Computed values

- HfZrO4 [Pc], interstitial N, net spin 0 μB at charge +5 and 1 μB at charge +4, in a metastable form at charge +5: DD-r2SCAN (remark: one charge is never the lowest (negative U); an unsure charge correction; a lower structure may be missing; the host itself traps this carrier about as well) ε(4+/5+) − Ev 0.46 eV, Ec − ε(4+/5+) 5.87 eV
- BiSbTe3 [P2/m], Ge on Bi's site, an ordered alloy: DD-RSH-CAM + a hydrogenic model with r2SCAN's band mass (remark: an unsure finite-size correction; spin-orbit coupling matters here, and is left out; this method missed its lab check) ε(−/0) − Ev 0.00 eV, Ec − ε(−/0) 0.47 eV
- rutile TiO₂ [#136], point defect Ni_Ti, total spin moment of 0 μB in the 0 charge state and 1 μB in the -1 charge state: DD-r2SCAN (remark: the same atoms are lower as another defect; the spin is unsure; depends on the cell's size; the host itself traps this carrier about as well) ε(−/0) − Ev 0.54 eV, Ec − ε(−/0) 2.94 eV
- corundum (Al₂O₃), point defect Mo_Al, total spin moment of 0 μB in the +3 charge state and 1 μB in the +2 charge state: HISS (remark: this method missed its lab check) ε(2+/3+) − Ev 1.68 eV, Ec − ε(2+/3+) 7.76 eV
- HfSiO4 [I41/amd], interstitial Ta: G₀W₀@r2SCAN + r2SCAN relaxation energies (remark: a lower state may be missing; spin-orbit coupling matters here, and is left out; less sure for a partly filled d or f shell; a charge may not be stable; the host's gap may be too narrow; not converged with the cell's size; not checked against measurements) ε(0/+) − Ev 5.57 eV, ε(−/0) − Ev 5.72 eV
- quartz-type GeO₂, point defect Y_Ge, total spin moment of 1 μB in the 0 charge state and 0 μB in the -1 charge state: DD-r2SCAN (remark: the same atoms are lower as another defect) ε(−/0) − Ev 3.15 eV, Ec − ε(−/0) 4.68 eV
- Pb₂ZrTiO₆ [#160], point defect Li_Zr: HSE06 (remark: a lower state may be missing; the host's gap is unsure) ε(+/3+) − Ev 0.36 eV, Ec − ε(+/3+) 3.56 eV
- a-In-Ga-Zn-O (In:Ga:Zn = 2:1:1) containing an O_i defect, site hosting a peroxo group at defect charge 0, one O bound to two In (2.25, 2.34 Å) and the other to three In (2.23, 2.29, 2.30 Å): r2SCAN (remark: a learned potential made the glass; not checked against measurements, and a related check on crystals missed; one site in one model; includes a lasting rearrangement of the glass) ε(2−/0) − Ev 0.39 eV
- diamond (C), (Mg_C + S_C) complex, ground-state configuration in each charge state: r2SCAN (remark: the spin is unsure; one charge would lose its carrier to a band) ε(+/2+) − Ev -0.26 eV, dε(+2/+1)/dP, referenced to the VBM -8 meV/GPa, pressure coefficient of the (+2/+1) transition level relative to the conduction band, as depth below the CBM 13 meV/GPa
- ZrSiO4 [I41/amd], N on O's site, net spin 0 μB at charge +1 and 1 μB at charge 0: DD-r2SCAN (remark: one charge is never the lowest (negative U); the same atoms are lower as another defect) ε(0/+) − Ev 1.83 eV, Ec − ε(0/+) 5.85 eV
- isolated Co atom dissolved in a-SiOC (9% C, no H), lowest-energy site per supercell, averaged over supercells: HSE06 on r2SCAN geometries (remark: not checked against measurements; the glass is a bond-switching model) ε(+/2+) − Ev 2.17 eV, ε(0/+) − Ev 3.04 eV, ε(−/0) − Ev 4.32 eV
- Si₂CN₄ [#41], point defect W_Si: r2SCAN with HSE06 band edges (remark: spin-orbit coupling matters here, and is left out; less sure for a partly filled d or f shell; the carriers may be the host's own; a charge may not be stable; the host's gap may be too narrow) ε(−/0) − Ev 4.33 eV, Ec − ε(−/0) 1.45 eV, ε(2−/−) − Ev 4.34 eV, Ec − ε(2−/−) 1.43 eV
- GaN, (Li_Ga + Mg_Ga) complex, ground-state configuration in each charge state: HSE06 (remark: the pair may not be bound; not checked against measurements) ε(2−/−) − Ev 1.04 eV, dε(-1/-2)/dP, referenced to the VBM -4 meV/GPa, pressure coefficient of the (-1/-2) transition level relative to the conduction band, as depth below the CBM 42 meV/GPa
- OH group replacing one S atom in a suspended 1T-HfS₂ monolayer: r2SCAN+rVV10 with spin–orbit coupling (remark: such values missed their lab check) ε(−/+) − Ev 1.52 eV, Ec − ε(−/+) 0.05 eV, charge-state transition energy E(+1/-1) on the absolute vacuum scale -5.13 eV
- interstitial Cl inside the layer in free-standing monolayer ZrNCl (β): dielectric-dependent range-separated hybrid r2SCAN (remark: the same atoms are lower as another defect; its charges may be different centres; such values missed their lab check) ε(+/2+) − Ev 0.63 eV, Ec − ε(+/2+) 3.25 eV, charge-state transition energy E(+2/+1) on the absolute vacuum scale -7.33 eV, ε(0/+) − Ev 2.29 eV, Ec − ε(0/+) 1.60 eV, charge-state transition energy E(+1/0) on the absolute vacuum scale -5.68 eV
- Aurivillius-phase SrBi2Ta2O9 [Cmc21], Cd on Ta's site: HSE06 (remark: a charge may not be stable; the host's gap is unsure) ε(0/+) − Ev 0.53 eV, Ec − ε(0/+) 3.23 eV
- CuAu-I ordered InGaAs2 [P-4m2], Pd on Ga's site, an ordered alloy, in its lowest form at each charge: r2SCAN (remark: the spin is unsure; not checked against measurements) ε(−/0) − Ev 0.27 eV, dε(0/-1)/dP, referenced to the VBM -1 meV/GPa, pressure coefficient of the (0/-1) transition level relative to the conduction band, as depth below the CBM 97 meV/GPa
- α-quartz SiO2 [P3221], Ge on Si's site next to interstitial H, in its lowest form at each charge: r2SCAN (remark: not checked against measurements) ε(−/+) − Ev 3.82 eV, dε(+1/-1)/dP, referenced to the VBM 109 meV/GPa, pressure coefficient of the (+1/-1) transition level relative to the conduction band, as depth below the CBM -16 meV/GPa
- ZnO, (S_O + V_O) complex, total spin moment of 1 μB in the +1 charge state and 0 μB in the 0 charge state: HSE06 (remark: one charge is never the lowest (negative U)) ε(0/+) − Ev 1.40 eV, Ec − ε(0/+) 1.15 eV
- InP, point defect Ru_In, ground-state configuration in each charge state: HSE06 (remark: the spin is unsure) ε(−/0) − Ev 1.27 eV, dε(0/-1)/dP, referenced to the VBM 11 meV/GPa, pressure coefficient of the (0/-1) transition level relative to the conduction band, as depth below the CBM 78 meV/GPa
- self-trapped holes (a peroxide at charge +2) in amorphous In-Ga-Zn oxide (In:Ga:Zn = 2:1:2), on atoms within a few Å of an O site at the top of the valence band, originally bonded to Zn at 1.91 Å, Zn at 1.95 Å, In at 2.04 Å, Zn at 2.22 Å: DD-PBE0 (remark: a learned potential made the glass; not checked against measurements, and a related check on crystals missed; one site in one model) ε(0/2+) − Ev 1.24 eV
- Ge, point defect S_Ge, ground-state configuration in each charge state: r2SCAN (remark: one charge would lose its carrier to a band) ε(+/2+) − Ev -0.03 eV, dε(+2/+1)/dP, referenced to the VBM 8 meV/GPa, pressure coefficient of the (+2/+1) transition level relative to the conduction band, as depth below the CBM 38 meV/GPa; vs experiment: Ge (Fd-3m): defect level below the conduction band = 590 meV (for S, substitutional double donor, singly ionised state D+ (+/++))
- MgO, point defect Au_Mg, total spin moment of 0 μB in the +3 charge state and 1 μB in the +2 charge state: r2SCAN (remark: this method missed its lab check) ε(2+/3+) − Ev 0.05 eV, Ec − ε(2+/3+) 5.64 eV
- Al₇BN₈ [#8], point defect Ce_Al, ordered compound, not a random alloy, Wyckoff site 4b, 4 × N at d_avg = 1.90 Å: r2SCAN with HSE06 band edges (remark: less sure for a partly filled d or f shell; the carriers may be the host's own; a charge may not be stable; the host's gap may be too narrow; not checked against measurements) ε(2−/−) − Ev 4.77 eV, Ec − ε(2−/−) 0.31 eV
- Ga₃AlP₄ [#215], point defect Rh_Ga, atomically ordered alloy: r2SCAN with HSE06 band edges (remark: less sure for a partly filled d or f shell; a charge may not be stable; a lower state may be missing) ε(+/2+) − Ev 0.16 eV, Ec − ε(+/2+) 2.13 eV
- 4H-SiC, (P_C + Hᵢ) complex, C k-site, spin moment 1 μB at q = +1, 0 μB at q = 0, not the ground-state structure at q = +1 but a metastable one: HSE06 (remark: one charge is never the lowest (negative U)) ε(0/+) − Ev 0.43 eV, Ec − ε(0/+) 2.71 eV
- GaAl₃P₄ [#215], point defect Si_Al, atomically ordered alloy: DD-RSH-CAM + a hydrogenic model with r2SCAN's band mass (remark: this method missed its lab check) ε(0/+) − Ev 2.31 eV, Ec − ε(0/+) 0.15 eV
- rhombohedral YOF, point defect Rh_Y: DD-RSH-CAM (remark: less sure for a partly filled d or f shell; the carriers may be the host's own; a charge may not be stable; the host's gap may be too wide) ε(2+/3+) − Ev 1.14 eV, Ec − ε(2+/3+) 7.39 eV, ε(3−/2−) − Ev 7.04 eV, Ec − ε(3−/2−) 1.48 eV, ε(4−/3−) − Ev 7.66 eV, Ec − ε(4−/3−) 0.86 eV
- monoclinic ZrO2 [P21/c], Ba on Zr's site, net spin 1 μB at charge -1 and 0 μB at charge -2: DD-r2SCAN (remark: one charge is never the lowest (negative U)) ε(2−/−) − Ev 1.88 eV, Ec − ε(2−/−) 4.13 eV
- MgAl₂O₄ spinel [#227], point defect Se_O: DD-RSH-CAM (remark: a charge may not be stable; the host's gap may be too wide) ε(+/2+) − Ev 3.21 eV, Ec − ε(+/2+) 6.02 eV, ε(0/+) − Ev 3.40 eV, Ec − ε(0/+) 5.84 eV
- GaAl₇N₈ [#8], point defect Pdᵢ, atomically ordered alloy: DD-RSH-CAM (remark: a lower state may be missing; less sure for a partly filled d or f shell; a charge may not be stable; this method missed its lab check) ε(3+/4+) − Ev 0.17 eV, Ec − ε(3+/4+) 5.82 eV
- MgZnSe₂ [#115], point defect Ag_Mg, atomically ordered alloy: r2SCAN+rVV10 with HSE06 band edges + a polaron self-interaction correction (remark: less sure for a partly filled d or f shell; may be too deep; the host's gap may be too narrow; this method missed its lab check) ε(−/0) − Ev 1.14 eV, Ec − ε(−/0) 1.81 eV